DFT results

Within rev-vdW-DF2, loss of one I atom from adsorbed AlBrI$_{3}$ to the surface, forming AlBrI$_{2}$* and I*, on Al-terminated Al$_{3}$Ta(110) (remark: an earlier saddle may be higher) is found to have a d(Al–I) at the transition state for the bond being cleaved of 3.76 Å, a magnitude of the imaginary frequency at the transition state in the rigid-slab approximation of 16 cm⁻¹, a net Bader charge on the adsorbate in the activated complex of -1.52 e and a ZPE correction to the forward barrier of 0.00 eV. Within rev-vdW-DF2, loss of one I atom from adsorbed AlBrI$_{2}$ to the surface, forming AlBrI* and I*, on Al-terminated Al$_{3}$Ti(110) is found to have a d(Al–I) at the transition state for the bond being cleaved of 3.01 Å, a magnitude of the imaginary frequency at the transition state in the rigid-slab approximation of 15 cm⁻¹, a net Bader charge on the adsorbate in the activated complex of -1.25 e and a ZPE correction to the forward barrier of -0.01 eV.